DFT results

Formula, System, Functional, Remark, Piezoelectric strain coefficient d33 [pm/V], Piezoelectric strain coefficient d31 [pm/V], Piezoelectric strain coefficient d15 [pm/V], "Thin-film piezoelectric coefficient d33,f along c, substrate-clamped [pm/V]"
wurtzite GaN with 25% In on the cation sublattice, "zero stress, single Ga36In12N48 SQS, monodomain state", PBEsol, the same calculation in r2SCAN+rVV10 missed its lab check, 3.9, -2.0, -4.3, 2.72